DFT results

α-cristobalite SiO2(101) with 4.9 Si-H per nm², etch step (*O)3SiH + HF(g) → (*O)2SiHF + *OH (HF breaking the Si-O back bond), 1.63 nm² cell by transition-state theory on r2SCAN+rVV10 (remark: this method missed its lab check on barriers) => base-10 logarithm of the reaction rate in s⁻¹ per unoccupied site, starting from the gaseous reactant at 1 Torr and 25 °C -11.0, base-10 logarithm of the reaction rate in s⁻¹ per unoccupied site, starting from the gaseous reactant at 1 Torr and 250 °C -5.2, base-10 logarithm of the reaction rate in s⁻¹ per unoccupied site, starting from the gaseous reactant at 1 Torr and 600 °C -2.0, log10 of the forward rate constant (s⁻¹) at 25 °C, starting from the adsorbed reactant -6.7, log10 of the forward rate constant (s⁻¹) at 250 °C, starting from the adsorbed reactant 1.2, log10 of the forward rate constant (s⁻¹) at 600 °C, starting from the adsorbed reactant 5.4
Ni substituting for Si at the (110) twin boundary in MnP-type NiSi, substituting for Si 3.3 Å from the boundary plane, one antisite atom per 0.68 nm² by r²SCAN (remark: not checked against measurements) => segregation energy relative to a substitutional site in bulk NiSi (negative = favorable segregation) -0.15 eV
amorphous phase of In-Ga-Zn-O with 1:3:6 cation stoichiometry, O atom (bonded to 1 Ga and 3 Zn; 3.48 Å from the defect) at an O vacancy (charge 0; the missing O was bonded to 1 In, 1 Ga and 1 Zn; nearest metals Ga at 1.7 Å, In at 1.8 Å, Zn at 2.5 Å, Zn at 3.3 Å and Zn at 3.5 Å) by r²SCAN (remark: such values missed their lab check; a learned potential made the glass) => ¹⁷O quadrupolar coupling constant C_Q -2.70 MHz, asymmetry η_Q of the quadrupole coupling tensor 0.53
adsorbate-free Pt(111), one impact of a neutral 6.8 eV Xe atom, incident axis tilted 30° from the surface normal, two top-layer Pt atoms 2.00 and 1.15 Å off axis, slab T = 0 K by r2SCAN molecular dynamics (remark: not checked against measurements; one trajectory, not a mean) => reflected Xe kinetic energy 2.86 eV, kinetic energy of reflected xenon normalised to its impact energy (E/E_0) 42.1 %, polar emission angle of reflected xenon, measured from the target normal 41 °, θ_scat of reflected Xe (measured from the incident direction) 110 °
W(110) (clean surface), reaction MoO2(acac)2 → C10H13MoO6* + H* (by C-H scission; MoO2(acac)2 = bis(acetylacetonato)dioxomolybdenum) at a full inhibitor layer of aniline (bound by aniline → C6H6N* + ½ H2; 2.0 per nm²), 10 Pa gas pressure, 1.48 nm² cell by transition-state theory on rev-vdW-DF2//r2SCAN+rVV10 (remark: not checked against measurements; assumes that the H is carried off; with estimated vibrations) => log10 of the net rate per site in s⁻¹ at 150 °C, ignoring competing reactions -9.1, log10 of the net rate per site in s⁻¹ at 250 °C, ignoring competing reactions -4.9, log10 of the net rate per site in s⁻¹ at 350 °C, ignoring competing reactions -2.0
loss of H from cyclo[C(CH(CH3)2)CH2CH2C(CH3)CHCH]* to the surface, giving cyclo[C(CH(CH3)2)CHCH2C(CH3)CHCH]* + H*, on Ru(0001) by RPBE//rev-vdW-DF2 => activation energy from the adsorbed reactant 0.36 eV, E_a,app (from the gas-phase reactant) 0.43 eV
amorphous form of Ga2O3, O atom (bonded to 3 Ga; 3.70 Å from the defect) at interstitial H (charge +1; as a hydroxyl; nearest metals Ga at 2.4 Å, Ga at 2.5 Å, Ga at 2.8 Å, Ga at 3.3 Å and Ga at 3.3 Å) by HSE06 on r2SCAN geometries (remark: such values missed their lab check; a learned potential made the glass; includes a lasting rearrangement of the glass) => ¹⁷O quadrupolar coupling constant C_Q 5.20 MHz
substitutional germanium (Ge_In) near the interface in an amorphous HfO2-on-In2O3 stack, both layers amorphous, 3.1 Å into the a-In2O3 from interface 1 by HISS (remark: one site in one model; includes a wider rearrangement of the stack; the same calculation in HSE06 missed its lab check) => +3/+1 CTL referenced to the VBM of amorphous In2O3 1.90 eV
diamond cubic silicon (Fd-3m), Fe_i-H_i associate, charge 0, spin 3/2, about Cs symmetry, nucleus: Fe with 9 Si at 2.39 to 2.88 Å, part of the defect and with the most spin by PBEsol on HSE06 geometries => Voronoi spin population of the atom 2.156 electrons
an isolated pair of neutral Sc and Pb atoms, lowest electronic state found, relative to the separate atoms by scalar-relativistic ωB97M-V (remark: not checked against measurements; lacks spin-orbit coupling, which matters here) => interatomic potential at 1 Å 192.5 eV, interatomic potential at 1.1 Å 129.5 eV, interatomic potential at 1.2 Å 88.29 eV, interatomic potential at 1.3 Å 60.39 eV, interatomic potential at 1.4 Å 41.38 eV, interatomic potential at 1.5 Å 28.21 eV
tantalum nitride (P-6m2), tantalum vacancy diffusion, diffusion of a constituent element by RPBE on r2SCAN geometries (remark: not checked against measurements; activation energies built on it missed their lab check) => barrier to long-range 3D migration 3.69 eV
Mn-doped monoclinic HfO2 (P21/c) with Mn on 9.38% of cation sites and charge-compensating vacancies on 4.69% of O sites, σ = 0, single SQS configuration, Hf29Mn3O61 by r2SCAN+rVV10 => effective number of nearest neighbors of Mn 5.7, mean bond distance of Mn to its bonded neighbours 2.158 Å, effective number of nearest neighbors of Hf 6.5, mean bond distance of Hf to its bonded neighbours 2.116 Å, effective number of nearest neighbors of O 3.4, mean bond distance of O to its bonded neighbours 2.120 Å
gaseous CuCl2⁺, singlet, rearranged, cation of: copper dichloride by ωB97X-D3(BJ) => zero point energy (ZPE) 0.047 eV
4H-silicon carbide, Mg_i defect, 4H structure, charge state +2, defect density 1e20 cm^-3, orientationally averaged, electron-phonon scattering not included by PBEsol (partly with r2SCAN force constants) + T-matrix and Boltzmann transport (remark: the same calculation in r2SCAN missed its lab check on dopants that give free carriers; the defect's scattering is probably a little low; from a small supercell, whose images affect the defect strongly) => phonon thermal conductivity at 300 K with mean free paths limited to 20 nm by boundary scattering 23.2 W/(m·K), phonon thermal conductivity at 300 K with mean free paths limited to 100 nm by boundary scattering 52.4 W/(m·K), phonon thermal conductivity at 300 K with mean free paths limited to 1000 nm by boundary scattering 124 W/(m·K)
gas-phase ion-pair formation e⁻ + SiMe(CF3) → Si(CF3)⁺ (rearranged) + CH3⁻ + e⁻ by CCSD(T)//ωB97X-D3(BJ) (remark: not checked against measurements) => thermochemical onset at 0 K 9.79 eV
the gas-phase reaction ZrF2(OH)2 → ZrF2(OH) + OH by a collision-limit estimate on PBE0-D3(BJ) (remark: not checked against measurements) => log10 of the upper-bound first-order rate constant (s⁻¹) in the high-pressure limit at 200 °C -39.7, log10 of the upper-bound first-order rate constant (s⁻¹) in the high-pressure limit at 300 °C -29.8, log10 of the upper-bound first-order rate constant (s⁻¹) in the high-pressure limit at 400 °C -22.9